Simulation summary

## MnCo2AuN (space group P4/mmm)
r²SCAN results
g(E_F): 0.47 per eV per atom

## TiLa8 (space group I4/mmm)
r²SCAN results
g(E_F): 1.26 per eV per atom